Computed values

Q: What does rev-vdW-DF2//r²SCAN+rVV10 give for the reaction [C6H7N]* + HfCl4 → [C6H7N]·HfCl4* at a full inhibitor layer of aniline (bound by aniline → C6H6N* + H*; 1.7 per nm²) on bare noncrystalline HfO2 (surface cell area 1.19 nm²) (remark: not checked against measurements; an unconfirmed saddle; one patch of a glass that a learned potential made)?
A: The ETS relative to the separated reactants is -0.67 eV and the Ea from the adsorbed state is 1.21 eV.